DFT results

Compound	Symmetry	Case	Method	Remark	Result
InGaZnO4 (amorphous, low density, 4.75 g/cm³)	-	Zn atom (bonded to 3 O; to 4 O without the defect; 1.77 Å from the defect) at an O vacancy holding one H (charge -1; as H on metal; the missing O was bonded to 1 In, 1 Ga and 1 Zn; nearest metals In at 1.7 Å, Zn at 1.8 Å, Ga at 2.3 Å, In at 3.7 Å and In at 4.2 Å)	LAK on r²SCAN geometries	such values missed their lab check; a learned potential made the glass; metals trap two of the electrons, and in HSE06 such forms are almost never as stable as charge +1	⁶⁷Zn quadrupolar coupling constant C_Q -11.9 MHz
gas-phase ligand exchange Mo(CH2CHCH2)Cp(CO)2 + AlCl3 → Mo(CH2CHCH2)Cl(CO)2 + AlCpCl2	-	-	ωB97M-V//ωB97X-D3(BJ)	-	κ_Eck at 100 °C for the highest-lying TS 1; κ_Eck at 200 °C for the highest-lying TS 1; κ_Eck at 300 °C for the highest-lying TS 1; κ_Eck at 400 °C for the highest-lying TS 1
the reaction N2* → 2 N* on Al/Sc-terminated Al3Sc(111)	-	-	harmonic transition-state theory on rev-vdW-DF2	this method missed its lab check on barriers	log10(kf/s⁻¹) at 200 °C 10.3; log10(kf/s⁻¹) at 300 °C 10.8; log10(kf/s⁻¹) at 400 °C 11.2; log10 kb (s⁻¹ per site, unit coverages) at 300 °C -2.5; base-10 logarithm of the reactive sticking coefficient at 300 °C 0.0
gas-phase reaction HfCl3(OiPr) → HfCl3(OH) + propene	-	-	transition-state theory on CCSD(T)//PBE0-D3(BJ)	not checked against measurements	log10[k∞(200 °C)/s⁻¹] -13.4; log10[k∞(300 °C)/s⁻¹] -8.7; log10[k∞(400 °C)/s⁻¹] -5.3
NiI* → Ni* + I* on Si-terminated NiSi2(111)	-	-	harmonic transition-state theory on rev-vdW-DF2	this method missed its lab check on barriers	log10(kf/s⁻¹) at 200 °C 7.3; log10(kf/s⁻¹) at 300 °C 8.1; log10(kf/s⁻¹) at 400 °C 8.7; log10 kb (s⁻¹ per site, unit coverages) at 300 °C 8.8
In-Ga-Zn oxide (amorphous, 2:2:1 metal atomic ratio)	-	O atom (bonded to 2 In and 1 Ga at 1.84 to 2.22 Å), pristine structure from quench run 3	r2SCAN meta-GGA	such values missed their lab check; a learned potential made the glass	¹⁷O quadrupolar coupling constant C_Q 5.52 MHz; electric field gradient asymmetry parameter 0.85
clean Ru(0001) surface	-	reaction Hf(OtBu)4 → Hf(OtBu)3* + OtBu* (Hf(OtBu)4 = tetrakis(tert-butoxo)hafnium) at a full inhibitor layer of bis(dimethylamino)dimethylsilane (bound by SiMe2(NMe2)2 → SiC6H17N2* + ½ H2; 1.9 per nm²), in-plane cell area 1.57 nm², pressure of the gas 10 Pa	transition-state theory on r²SCAN+rVV10	not checked against measurements; from a constrained structure, not a true saddle; the final products' energy is unknown; the inhibitors move aside, over an unknown barrier; with estimated vibrations	log10 of the net rate per site in s⁻¹ at 150 °C, ignoring competing reactions -43.3; log10 of the net rate per site in s⁻¹ at 250 °C, ignoring competing reactions -36.0; log10 of the net rate per site in s⁻¹ at 350 °C, ignoring competing reactions -31.1
Si dangling bond (backed by two Si and one Ge) with added F near the interface of HfO2/SiO2 on Si0.5Ge0.5(001) strained to Si	-	0.6 Å below interface 1 on the Si0.5Ge0.5 side, top SiO2/Si0.5Ge0.5(001) interface	r2SCAN meta-GGA	one site in one model; the site was built around H, so may be tight; a lower structure may be missing; not checked against measurements	binding energy (positive if bound) relative to interstitial F 6.6 Å into the Si0.5Ge0.5 (Fermi level at the VBM of Si0.5Ge0.5) 2.89 eV; binding energy (positive if bound) relative to interstitial F 6.6 Å into the Si0.5Ge0.5 (Fermi level at mid-gap of Si0.5Ge0.5) 2.79 eV; binding energy (positive if bound) relative to interstitial F 6.6 Å into the Si0.5Ge0.5 (Fermi level at the CBM of Si0.5Ge0.5) 2.37 eV
hydroxylated wurtzite ZnO(0001) (5.6 bridging OH/nm²)	-	inhibitor layer of butanethiol (bound by BuSH + OH* → C4H9S* + H2O), cell footprint 1.44 nm²	optB88-vdW//r²SCAN+rVV10	r2SCAN+rVV10 missed its lab check on layers' densities and losses	differential adsorption reaction energy per molecule, 0 → 0.7 molecules/nm² (negative = exothermic) -0.76 eV; differential adsorption reaction energy per molecule, 0.7 → 1.4 molecules/nm² (negative = exothermic) -0.84 eV; differential adsorption reaction energy per molecule, 1.4 → 2.1 molecules/nm² (negative = exothermic) -1.00 eV; differential adsorption reaction energy per molecule, 2.1 → 2.8 molecules/nm² (negative = exothermic) -0.98 eV; differential adsorption reaction energy per molecule, 2.8 → 3.5 molecules/nm² (negative = exothermic) -0.69 eV; differential adsorption reaction energy per molecule, 3.5 → 4.2 molecules/nm² (negative = exothermic) -1.18 eV
HF/Y2O3(111) (bixbyite phase, coverage 6.2 nm⁻², clean starting surface)	-	simulation cell with a 1.94 nm² cross-section parallel to the surface	r²SCAN+rVV10	a rebuilt layer, which a real surface needn't reach	mean net Bader charge before modification, lifted surface O atoms bonded to 2 added H atoms -1.46 e; post-modification mean Bader charge, lifted surface O bonded to 2 added H -1.25 e; mean interatomic distance r(O–Y) in the unmodified structure for back bonds that remain intact when surface O binds 2 added H and is lifted 2.176 Å; average length of the intact O–Y back bonds after surface modification (lifted surface O bonded to 2 added H) 2.487 Å
silicon	-	N_{i}-Ge_{Si} associate, charge 0, Cs symmetry, local vibrational mode: the 2nd highest of 3 found about its light atoms	r2SCAN meta-GGA	further local modes may be missing	harmonic wavenumber shift Δν for ¹⁵N-for-¹⁴N substitution at the defect's nitrogen atom -19.1 cm^-1
Ge(100)-(2×1) with every dimer capped by one OH and one H, the OH groups aligned on one side of the row	-	C atom (in C9H24HfN3; bonded to 2 H, N and C; one of 3 alike) of the adsorbed product of the step O-H* + Hf(NEtMe)4 → O-Hf(NEtMe)3* + HNEtMe, at a coverage of 0.78/nm²	PBEsol ΔSCF on r²SCAN+rVV10 geometries	its lab check passed, but had no case like this; the product may have lower forms	C 1s core ionization energy (relative to the vacuum level of the surface with no adsorbate, calibrated using one experimental peak) 290.26 eV
the gas-phase reaction InH2(OiPr) → InH2 + OiPr	-	-	a collision-limit estimate on ωB97M-V//PBE0-D3(BJ)	not checked against measurements	log10 of an upper bound on the high-pressure rate constant in s⁻¹ at 200 °C -18.4; log10 of an upper bound on the high-pressure rate constant in s⁻¹ at 300 °C -12.0; log10 of an upper bound on the high-pressure rate constant in s⁻¹ at 400 °C -7.6
AlClI3 on the Al-terminated (110) surface of Al3Ti	-	-	rev-vdW-DF2	a bond is so stretched that an adsorbate may be little more than its pieces	adsorbate net charge from Bader charge analysis -1.78 e; work-function difference between the surface with and without the adsorbate, one adsorbate per 1.4 nm² 0.76 eV; harmonic ν_max of the adsorbate 428 cm^-1
O-deficient, Sb-doped monoclinic ZrO2 (P21/c), 18.8% of cation sites holding Sb and 4.69% of O sites empty for charge neutrality	-	cell and ions relaxed to zero stress, single Zr26Sb6O61 SQS cell	r²SCAN+rVV10	not checked against measurements	minimum pseudocubic lattice parameter 5.185 Å; second-longest pseudocubic lattice parameter 5.218 Å; largest of the three pseudocubic cell lengths 5.413 Å
gaseous SiF2	-	-	PBE0-D3(BJ)	-	d(Si-F) 1.60 Å
clean Ru(0001) compared with amorphous SiO2 with an OH density of 4.1 nm⁻²	-	initial uptake of (1-ethyl-1,4-cyclohexadiene)(ethylbenzene)ruthenium after the inhibitor butylphosphonic acid (100 Pa; a layer with a one-molecule gap in each cell wherever it stays), p_precursor = 10 Pa	transition-state theory on optB88-vdW//r²SCAN+rVV10 (no better than guessing on published processes)	r2SCAN+rVV10 missed its lab check on sticking probabilities; first steps on ideal surfaces, not a film's selectivity; one patch of a glass that a learned potential made; the limits are for a further step that takes 1 s or no time; the reference surface relaxed to a lower form; the slab has a lower form; this approach missed its lab check on selectivity; uptake on Ru(0001) may be too low; uptake on SiO2 is rough	log10 uptake-rate ratio, Ru(0001) over SiO2, at 150 °C (lower bound) -47.1; log10 uptake-rate ratio, Ru(0001) over SiO2, at 250 °C (lower bound) -27.8; upper bound of log_10(r_Ru(0001)/r_SiO2), r = uptake rate, at 150 °C -22.8; upper bound of log_10(r_Ru(0001)/r_SiO2), r = uptake rate, at 250 °C -19.3
AlH(CH3)2 + Si2H6 → Al(SiH3)(CH3)2 + SiH4 silylation transition state in the gas phase	-	reaction path with 2S+1 = 1	ωB97X-D3(BJ)	-	imaginary-mode wavenumber (magnitude) 282 cm^-1; d(Al–Si) of the additional bond between the reactants 2.62 Å; Al–Si Mayer BO (additional inter-reactant bond) 0.36; Hirshfeld partial charge summed over the first reactant's atoms -0.01 e
PtSi	Pnma	W on Si's site	RPBE + defect scattering theory	not checked against measurements; the crystal distorts easily, so it may depend on the cell	direction-averaged residual resistivity per atomic percent in the dilute limit 58.0 μΩ cm per at.%
OH-terminated amorphous Ta2O5 (4.7 OH nm⁻²)	-	reaction O-H* + Ru(EtCp)2 → O-Ru(EtCp)* + EtCpH (Ru(EtCp)2 = bis(ethylcyclopentadienyl)ruthenium) at a full inhibitor layer of butanethiol (bound by BuSH + OH* → C4H9S* + H2O; 3.1 per nm²), cell footprint 1.27 nm²	r²SCAN+rVV10	not checked against measurements; from a constrained structure, not a true saddle; one patch of a glass that a learned potential made; the slab has a lower form	TS energy relative to separated reactants 0.67 eV; transition-state energy relative to the adsorbed state 1.51 eV; shift of the transition-state energy by the inhibitor, inhibited less uninhibited surface, each at its best site 0.53 eV
gas-phase dissociative ionization e⁻ + SiMe3(NCO) → SiMe2(NCO)⁺ + CH3 + 2 e⁻	-	-	ωB97M-V//ωB97X-D3(BJ)	not checked against measurements	thermochemical threshold at 0 K 10.42 eV
amorphous SiO2 with 4.1 Si-CH3 groups/nm²	-	O atom (in a molecule with no bond to the surface; bonded to H and C; donating an H bond to O) of intact adsorbed hexafluoroacetylacetone (enol), at a coverage of 0.69/nm²	HSE06 ΔSCF on r²SCAN+rVV10 geometries	not checked against measurements; one small patch, and a learned potential made the glass; at best metastable, as a reacted form is lower	core-level O 1s binding-energy shift (relative to O bonded to H and C in gaseous Hhfac) -1.31 eV
reaction Al(CH3)* → Al* + CH3* on Al-terminated RuAl(100)	-	-	r²SCAN+rVV10//rev-vdW-DF2	the same calculation in rev-vdW-DF2 missed its lab check	transition-state energy relative to the adsorbed reactant 0.40 eV
SiCH3(ads) → CH3(ads) + Si(ads) on Mo(110) at a C precoverage of 12.5 nm⁻²	-	1.12 nm² of surface per periodic cell	optB88-vdW//rev-vdW-DF2	the same calculation in rev-vdW-DF2 missed its lab check on clean surfaces' barriers; the surface itself rearranges; the layer rearranges into a lower form than its reference; an adsorbed state may be short-lived; the layer has a lower arrangement that the search missed; the barrier may be too high, as the path starts above the reactants' lowest state; counts from the reactant's rearranged layer; the top may be too high, as its layer is in a higher form than the reactant's; may include a further rebuilding of the surface; the barrier may be too low, as DFT didn't follow the whole path	reverse activation barrier from the separately adsorbed products 2.36 eV